Calculated properties

At the r2SCAN level, a (111) slab of monoclinic CaLaMgTaO₆ (Pc, no. 7) shows a surface energy per unit area of 1.42 J/m2. At the the RPA on formation and cohesion (on r²SCAN's orbitals) level, stannite Cu2CdSnS4 (I-42m) shows a RPA atomization energy per atom of 3.26 eV/atom. According to r2SCAN, tetragonal Co₈Ge (I4/mmm, no. 139) has a calculated electronic band gap of 0.00 eV. At the r2SCAN level, orthorhombic YCo₆Ga₆ (Immm, no. 71) shows a G of 76 GPa and a Young's modulus of 192 GPa. At the r²SCAN+U level, Cu5V2O10 (P-1) shows a formation energy from the elements of -1.43 eV/atom. At the r²SCAN+U level, SrCaFe4O7 (Cc) shows a net magnetization of 0.00 μB per atom. According to r2SCAN, triclinic CuNbO₃F (P-1, no. 2) has a formation energy from the elements of -2.26 eV/atom. At the r²SCAN+U level, a (11-22) slab of trigonal Mg₂MnF₆ (P-31m, no. 162) shows a surface energy per unit area of 0.72 J/m2. At the r2SCAN level, a (110) slab of monoclinic BaMg₂O₃ (C2/m, no. 12) shows a surface energy per unit area of 0.81 J/m2. At the r2SCAN level, the (112) surface of Ti2Ni (I4/mmm) (no spin) shows a surface energy per unit area of 2.25 J/m2. According to r2SCAN, triclinic Fe₄Ni₃ (P-1, no. 2) has a highest magnetic moment on any atom of 2.93 μB, a magnetization of 1.97 T, a magnitude of the spin polarisation P at the Fermi energy of 60 % and an energy of the lowest non-ferromagnetic order relative to the ferromagnetic state of 53 meV per magnetic atom. According to r2SCAN, triclinic Sr₃Ga₄O₉ (P-1, no. 2) has a G of 32 GPa and a Young's modulus of 84 GPa. According to r2SCAN, the (10-17) surface of Ba5OS4 (R-3m) has a surface energy per unit area of 0.38 J/m2. According to r²SCAN+rVV10, tetragonal Ag₂InBSe₄ (I-4, no. 82) has a ρ of 5.90 g/cm^3, a signed distance to the hull of all other phases (positive above) of 29 meV atom⁻¹ and an E_coh of 3.57 eV/atom. At the r2SCAN level, trigonal ThAlSi₂ (P-3m1, no. 164) shows an ω_p,min over all directions of 2.29 eV, a max. eigenvalue of the ω_p tensor of 4.68 eV, a ħω_p,a of 4.68 eV, an ω_p (E ∥ b) of 4.68 eV, a plasma frequency along the c axis of 2.29 eV and a v_F (rms) of 5.75 10⁵ m/s. At the r2SCAN level, tetragonal Mn₂Co₅SiB₂ (P4/mbm, no. 127) shows a highest magnetic moment on any atom of 3.39 μB, a magnetization of 1.14 T, a magnitude of the spin polarisation P at the Fermi energy of 26 % and an energy of the lowest non-ferromagnetic order relative to the ferromagnetic state of 50 meV per magnetic atom. At the the RPA on formation and cohesion (on r²SCAN's orbitals) level, trigonal La₃Sb₂S (P-3m1, no. 164) shows a RPA energy of formation ΔE_f of -1.66 eV/atom. According to HSE06, tetragonal Ba₂CuScO₄ (P4/mmm, no. 123) has a calculated minimum direct band gap of 3.53 eV and a calculated E_gap with SO coupling of 3.40 eV. At the r2SCAN level, the (021) surface of BaAs2 (Pc) (remark: may be polar) shows a surface energy per unit area of 0.49 J/m2. At the HSE06 level, pyrochlore-type La₂Zr₂O₇ shows a calculated electronic band gap of 5.60 eV. According to r2SCAN, Pr5Co19B6 (P6/mmm) has a ρ of 8.30 g/cm^3, a signed distance to the hull of all other phases (positive above) of 90 meV atom⁻¹ and a DOS(E_F) of 0.54 per eV per atom. According to r²SCAN+U, triclinic Li₂Fe₅Si₅O₁₆ (P1, no. 1) has a volume per atom of 12.7 A^3/atom. According to r2SCAN, orthorhombic ThNi₂ (Cmmm, no. 65) has a net magnetization of 0.00 μB per atom. At the r²SCAN+DMFT at 600 K, paramagnetic level, orthorhombic CuMn₂O₆ (Pnnm, no. 58) (double counting: following, bands: r2scan, kelvin: 600) shows an E_g (DMFT, paramagnetic) of 0.0 eV, a max. long-lived local moment m_z (DMFT, PM phase) of 2.50 μB and a largest DMFT instantaneous on-site magnetic moment (z component) of 2.87 μB.